the SiH3/m-HfO2(-111) adsorption system, fluorinated surface with 18.3 fluorine atoms/nm² (associative (non-dissociative) adsorption at 0.76 nm⁻²) was studied in r2SCAN+rVV10 (remark: the surface is metastable, as it has a lower form; a bond of the surface opens), where its adsorbate charge state from Bader charge analysis (net charge, electron gain negative) equals 0.92 e, its adsorption-induced vacuum level shift equals -0.69 eV and its adsorbate magnetic moment, Hirshfeld spin analysis, magnitude equals 0.00 Bohr magnetons.

Within transition-state theory on HSE06-D3(BJ)//r2SCAN+rVV10, the etch step (*CH2)SiF2(CH3) + HF(g) → *CH3 + SiF3(CH3)(g) (HF breaking the last Si-C back bond) on α-cristobalite SiO2(101) slab terminated by 4.9 single Si–OH groups per nm² of surface (periodic slab with a lateral area of 1.63 nm²) (remark: r2SCAN+rVV10 missed its lab check on barriers) is found to have a base-10 logarithm of the reaction rate in s⁻¹ per unoccupied site, starting from the gaseous reactant at 1 Torr and 25 °C of -19.8, a base-10 logarithm of the reaction rate in s⁻¹ per unoccupied site, starting from the gaseous reactant at 1 Torr and 250 °C of -10.1, a base-10 logarithm of the reaction rate in s⁻¹ per unoccupied site, starting from the gaseous reactant at 1 Torr and 600 °C of -4.9, a log10 of the rate constant in s⁻¹ for reaction from the adsorbed state at 25 °C of -19.3, a log10 of the rate constant in s⁻¹ for reaction from the adsorbed state at 250 °C of -5.7 and a log10 of the rate constant in s⁻¹ for reaction from the adsorbed state at 600 °C of 1.6.

The reaction Mo(C6H6)2 → C12H11Mo* + H* (by C-H scission) on Ru(0001) (clean surface) (1.01 nm² slab cell, gas phase at 10 Pa) was studied in transition-state theory on r2SCAN+rVV10 (remark: this method missed its lab check on sticking probabilities; a structure isn't fully relaxed; assumes that the H is carried off; crowded by its periodic images; the adsorbed molecule has a nearly broken bond), where its log₁₀ of the net reaction rate per surface site (s⁻¹) at 150 °C, side reactions ignored equals 2.4, its log₁₀ of the net reaction rate per surface site (s⁻¹) at 250 °C, side reactions ignored equals 4.0, its log₁₀ of the net reaction rate per surface site (s⁻¹) at 350 °C, side reactions ignored equals 4.1 and its log₁₀ of the net reaction rate per surface site (s⁻¹) at 450 °C, side reactions ignored equals 4.1.

Within rev-vdW-DF2, RhH(CO)3(a) → Rh(CO)3(a) + H(a) on the Rh(111) facet (remark: this method missed its lab check) is found to have an energy barrier for the surface reaction from the adsorbed initial state of 0.17 eV.

Within one-shot HSE06 on r2SCAN+rVV10 orbitals and geometries, an isolated slab with 12 metal-atom layers built from bulk P42/nmc ZrO2 in the (110) orientation (indices defined for lattice constants 3.6, 3.6, 5.2 Å, nothing adsorbed) (remark: not checked against measurements; it may have no barrier to the lower form; only metastable; the k-mesh can miss a band edge) is found to have a mean ionization potential (IP) of the top and bottom surfaces of 8.23 eV, an average electron affinity (EA) of the top and bottom surfaces of 3.12 eV and a calculated energy gap (counting any surface states) of 5.11 eV.

Within PBE0-D3(BJ)/SMD//B3LYP-D4, the aqueous oxidation of the Si-H bond of SiH2(SiH3)-H (a cluster model of silicon) by peracetic acid (3 further explicit waters, etchant at 1 mol/L, an alternative to the lowest path found, one-step oxidation) (remark: this method missed its lab check) is found to have a ΔG‡(25 °C, largest rise from reactants or any earlier minimum) of 119.8 kJ/mol.

gaseous GeHMe2 (name: hydridodimethylgermanium) was studied in ωB97M-V//ωB97X-D3(BJ), where its Ge(4p) character of the attached electron's orbital at the anion's equilibrium geometry equals 61 %, its Ge(4s) character of the attached electron's orbital at the anion's equilibrium geometry equals 19 %, its H(1s) character of the attached electron's orbital at the anion's equilibrium geometry equals 9 %, its C(2p) character of the attached electron's orbital at the anion's equilibrium geometry equals 8 % and its r.m.s. radius of the attached electron's orbital in the geometry-optimised anion equals 1.9 Å.

the gas-phase reaction SiH(NMe2)3 → Si(NMe2)3 + H was studied in r2SCAN-D4//PBE0-D3(BJ), where its bond dissociation enthalpy, ΔH_298 equals 371.7 kJ/mol.